Computed values

| compound | symmetry | case | theory | remark | HSE06-calculated migration energy Em of H_i along the easiest route [eV] |
|---|---|---|---|---|---|
| Ca2ScGaO5 | Pnma | ion: H, by: interstitial, directions: 1 | HSE06 (on a learned potential's structures, which DFT didn't relax again where its forces were small, with any size correction from that potential's own relaxations, and in HSE06's lattice) | here with no correction for the supercell's size | 0.42 |
| Lu2UO6 | P-3m1 | ion: H, by: interstitial, directions: 1 | a search for hops corrected in HSE06 (with a learned potential, which alone relaxed some or all structures) | - | 0.43 |
| Gd2Si2O7 | C2/m | ion: H, by: interstitial, directions: 1 | a search for hops corrected in HSE06 (with a learned potential, which alone relaxed some or all structures) | - | 0.75 |
| α-quartz GeO2 | P3221 | ion: H, by: interstitial, directions: 1 | HSE06 (on a learned potential's structures, which DFT didn't relax again where its forces were small, with any size correction from that potential's own relaxations, and in HSE06's lattice) | - | 0.35 |
| rhombohedral BaTiO3 | R3m | ion: H, by: interstitial, directions: 1 | a search for hops corrected in HSE06 (with a learned potential, which alone relaxed some or all structures) | - | 0.48 |
| Mg2TiO4 | P4122 | ion: H, by: interstitial, directions: 1 | HSE06 (on a learned potential's structures, which DFT didn't relax again where its forces were small, with any size correction from that potential's own relaxations, and in HSE06's lattice) | - | 0.39 |
| zircon-type LuAsO4 | - | ion: H, by: interstitial, directions: 1 | a search for hops corrected in HSE06 (with a learned potential, which alone relaxed some or all structures) | - | 0.27 |